| Crystal | System | Method | Remark | Quadrupole coupling C_Q of ⁷¹Ga [MHz] |
|---|---|---|---|---|
| amorphous In-Ga-O with In:Ga = 1:5 | Ga atom (bonded to 4 O at 1.82 to 1.89 Å) (the highest in coupling of 5 such), no defects, quench #6 | LAK on r2SCAN geometries | such values missed their lab check; a learned potential made the glass | 11.6 |